Simulation summary

Within DFT-r2SCAN, Al8Mn4Y in No. 139 is found to have a formation energy of -0.37 eV per atom. Within rev-vdW-DF2, TiSe5 in No. 63 is found to have a formation energy of -0.58 eV per atom. ZnNi2O5 in No. 12 was studied in DFT-r2SCAN, where its formation energy equals -0.98 eV per atom. Hg3La2 in No. 139 was studied in DFT-r2SCAN, where its formation energy equals -0.54 eV per atom. Within DFT-r2SCAN, ordered Ge0.5Si0.5S2 in No. 82 is found to have a formation energy of -0.57 eV per atom. Ni3(BO3)2 in Pnnm was studied in DFT-r2SCAN, where its formation energy equals -1.81 eV per atom. Within DFT-r2SCAN, Sc2O in No. 164 is found to have a formation energy of -2.11 eV per atom. Within DFT-r2SCAN, Ag4TeSe5 in P1 is found to have a formation energy of -0.03 eV per atom. Within DFT-r2SCAN, NbCrBa2O6 in No. 194 is found to have a formation energy of -3.06 eV per atom. Within r2SCANh, Be2Si2AsP3 in C2 is found to have a formation energy of -0.42 eV per atom. CaLaMgTaO6 in P21 was studied in DFT-HSE06, where its formation energy equals -3.23 eV per atom. Bi2Ge2S5 in No. 164 was studied in optB86b-vdW, where its formation energy equals -0.35 eV per atom. Within DFT-r2SCAN, UMgF6 in No. 225 is found to have a formation energy of -3.90 eV per atom. ordered Mg0.25Hg0.5Zn0.25Se in No. 82 was studied in DFT-r2SCAN, where its formation energy equals -0.70 eV per atom. Within DFT-r2SCAN, ZnFe4 in No. 69 is found to have a formation energy of 0.00 eV per atom. Ti3CN2 in No. 71 was studied in revTPSS, where its formation energy equals -1.58 eV per atom.